Computed values

* Ti3VAl2N2 [P3m1], (11-20) surface, 4.4 Å film: DFT-r2SCAN nearest-neighbor distance averaged over all atoms 2.136 angstrom, vertical distance between the film's topmost and bottommost nuclei 2.917 angstrom, shortest interatomic distance 1.914 angstrom
* hexagonal V4AuAsN2 (11-20) [P-6m2], 4.5 Å thick film: DFT-r2SCAN nearest-neighbor distance averaged over all atoms 2.073 angstrom, vertical distance between the film's topmost and bottommost nuclei 3.855 angstrom, shortest interatomic distance 1.864 angstrom
* marrite (AgPbAsS3), (001) surface plane, 7.3 Å thick film: DFT-HSE06 nearest-neighbor distance averaged over all atoms 2.401 angstrom, vertical distance between the film's topmost and bottommost nuclei 5.678 angstrom, shortest interatomic distance 2.222 angstrom
* orthorhombic DyNiIn2 (001) [Cmcm], 7.4 Å thick film: DFT-PBEsol nearest-neighbor distance averaged over all atoms 2.677 angstrom, vertical distance between the film's topmost and bottommost nuclei 6.569 angstrom, shortest interatomic distance 2.618 angstrom